{"compound": "Fe1 Li2 P2 S6", "space_group": "P312", "method": "GGA-PBEsol", "lattice constant a [Å]": 5.929, "lattice constant c [Å]": 6.465}
{"compound": "Mo1 Ta1", "space_group": "Cmmm", "method": "r²SCAN", "density of states within about 0.2 eV of the Fermi level [states/eV per atom]": 0.662, "mean Fermi velocity [10⁵ m/s]": 7.012}
{"compound": "Ge2 S5 Sb1 Sc1", "space_group": "P3m1", "system": "nanosheet, 1L", "method": "DFT-LDA", "remark": "doubtful", "mean electron mass [m_e]": 3.18}
{"compound": "ordered In₀.₅Ga₀.₅Se", "space_group": "R3m", "system": "nanosheet, 2-layer", "method": "r²SCAN", "remark": "doubtful", "electron affinity [eV]": 4.7}